Relaxed structures from a DFT study of these cases:
- solid Fe(C5H4Cl)2 (C5H4Cl has SMILES Clc1cc[cH-]c1); molecular crystal
- gaseous Fe(C5H4Cl)2 (C5H4Cl has SMILES Clc1cc[cH-]c1)

They can include metastable forms, forms that only their symmetry keeps from distorting, and reference structures, such as a clean host or a free molecule. Many lattices were held, and may come from another functional.

The crystal (Fe(C5H4Cl)2), relaxed in rev-vdW-DF2 with the lattice free:
{"group": "C2/c", "cell": {"a": 13.425, "b": 7.37, "c": 9.667, "beta": 110.48}, "sites": [["C", "8f", 0.0922, 0.2412, 0.4646], ["C", "8f", 0.1031, 0.4258, 0.425], ["C", "8f", 0.1235, 0.1291, 0.3658], ["C", "8f", 0.1404, 0.4256, 0.3029], ["C", "8f", 0.1529, 0.241, 0.2652], ["Cl", "8f", 0.1324, 0.1051, 0.8739], ["Fe", "4e", 0, 0.289, 0.25], ["H", "8f", 0.0653, 0.1929, 0.5521], ["H", "8f", 0.084, 0.4545, 0.977], ["H", "8f", 0.1544, 0.4552, 0.7458], ["H", "8f", 0.1783, 0.1933, 0.1763]]}

A free molecule (10 C, 2 Cl, 1 Fe and 8 H atoms), relaxed in rev-vdW-DF2:
21
pbc="F F F"
H 1.292 1.646 1.922
H -1.418 1.619 1.855
H -1.388 -1.555 1.931
H 1.322 -1.528 1.998
H 2.195 1.63 -0.653
H -2.192 1.586 -0.76
H -2.162 -1.662 -0.683
H 2.226 -1.618 -0.575
Cl 0.054 1.698 -2.903
Cl 0.088 -1.834 -2.819
C 0.676 1.649 1.025
C -0.758 1.635 0.99
C -0.727 -1.6 1.067
C 0.706 -1.585 1.103
C 1.159 1.632 -0.324
C -1.174 1.608 -0.381
C -1.143 -1.646 -0.303
C 1.189 -1.623 -0.246
C 0.013 1.617 -1.183
C 0.044 -1.671 -1.105
Fe -0.001 0.001 0.044

A free molecule (10 C, 2 Cl, 1 Fe and 8 H atoms), relaxed in rev-vdW-DF2:
21
pbc="F F F"
H -0.86 2.274 -1.442
H -2.478 0.098 -1.435
H -0.602 -2.28 1.56
H -2.217 -0.115 1.811
H 1.715 1.407 -1.647
H -0.904 -2.119 -1.655
H 1.966 -1.393 1.352
H -0.644 2.113 1.779
Cl 2.162 -1.662 -1.927
Cl 2.429 1.679 1.558
C -0.539 1.239 -1.536
C -1.395 0.087 -1.529
C -0.278 -1.242 1.601
C -1.132 -0.097 1.732
C 0.818 0.793 -1.647
C -0.575 -1.083 -1.638
C 1.076 -0.786 1.495
C -0.314 1.079 1.71
C 0.786 -0.638 -1.711
C 1.044 0.645 1.564
Fe -0.057 0 0.005

A free molecule (10 C, 2 Cl, 1 Fe and 8 H atoms), relaxed in rev-vdW-DF2:
21
pbc="F F F"
H 2.013 -1.331 1.409
H 2.235 -1.161 -1.286
H -2.538 1.161 -0.148
H -0.798 1.625 -2.172
H -0.594 -1.857 2.007
H -0.242 -1.551 -2.36
H -1.154 1.292 2.197
H 1.674 2.014 -1.085
Cl -2.567 -2.16 -0.381
Cl 1.886 1.94 2.02
C 1.208 -1.477 0.692
C 1.323 -1.377 -0.733
C -1.479 1.389 -0.04
C -0.556 1.625 -1.111
C -0.163 -1.737 1.016
C 0.023 -1.573 -1.306
C -0.757 1.44 1.196
C 0.748 1.822 -0.549
C -0.885 -1.794 -0.221
C 0.614 1.707 0.873
Fe 0.008 0.003 -0.019
